DFT results

Q: What does RPBE on rescaled r2SCAN geometries give for brittle cleavage on a (111) plane containing an interstitial hydrogen layer in Al (space group Fm-3m) (H coverage 7.26 atoms nm⁻² or 1 per 2 primitive 1×1 cells, no net cell charge, cleavage through a 2.30 Å interlayer gap)?
A: The change in relaxed cleavage energy per hydrogen atom (energy of segregation from the crystal to the cleaved surface, negative means embrittlement) is -0.54 eV and the relaxed (W_sep − W_sep,pure)/W_sep,pure is -39.9 %.

Q: What does r2SCAN+rVV10 give for a P4mm PbZr0.5Ti0.5O3(001) ferroelectric capacitor with RuO2-terminated SrRuO3(001) top and bottom electrodes in short circuit (17 cation planes thick, ending in PbO, ordered alloy, cubic perovskite SrRuO3 strained to fit the film, abrupt single-domain model) (remark: not checked against measurements)?
A: The out-of-plane zero-field polarization of the structure at the film center is 76.4 μC/cm², the out-of-plane strain ε_zz in the middle of the film (vs. bulk at the same in-plane lattice constants) is -0.7 % and the average out-of-plane polar off-centering of cations relative to anions in the bulk is 0.42 Å.

Q: What does HSE06 on r2SCAN geometries give for an O atom (bonded to 3 Ga at 1.85 to 1.91 Å) in amorphous Ga2O3 (undefected host, quenched structure no. 3) (remark: such values missed their lab check; a learned potential made the glass)?
A: The ¹⁷O quadrupole coupling constant (C_Q) is 5.89 MHz.

Q: What does r2SCAN + dilute-defect thermodynamics with r2SCAN vibrations give for Li on Al's site in Al3Li (space group Pm-3m) (remark: not checked against measurements)?
A: The log₁₀ of the thermal-equilibrium defect concentration per lattice site at 400 °C at exact stoichiometry is -2.3, the log₁₀ of the thermal-equilibrium defect concentration per lattice site at 400 °C for an 0.2 at.% Al excess is -2.4 and the log₁₀ of the thermal-equilibrium defect concentration per lattice site at 400 °C for an 0.2 at.% Li excess is -2.2.

Q: What does optB88-vdW//r2SCAN+rVV10 give for MoCl5 adsorbed on a full inhibitor layer of trimethoxy(propyl)silane (bound by Si(nPr)(OMe)3 → SiC5H13O2* + CH2O* + ½ H2; 2.0 per nm²) on clean Mo(110) surface (slab cell with a surface area of 1.54 nm²) (remark: not checked against measurements; the adsorbed precursor is ionized, so this holds only at about one per cell)?
A: The molecular ΔE_ads (negative for binding) is -2.07 eV.

Q: What does ωB97M-V//ωB97X-D3(BJ) give for gaseous CH3CO⁻ (anion of: acetyl radical)?
A: The spin multiplicity of the ground state is 1.

Q: What does r2SCAN+rVV10 give for Dy-substituted wurtzite AlN (16.7% cation-site substitution) (zero stress, one Al40Dy8N48 SQS supercell, coherent switching path through the planar layered-hexagonal structure)?
A: The mean anion travel with respect to the cation sublattice is 1.158 Å and the effective anion charge averaged over the switching path is -2.98 e.

Q: What does PBE0-D3(BJ)//ωB97X-D3(BJ) give for the gas-phase ion-pair formation e⁻ + Mo(MeCp) → Mo⁺ + MeCp⁻ + e⁻ (remark: not checked against measurements)?
A: The thermodynamic threshold energy at 0 K is 7.73 eV.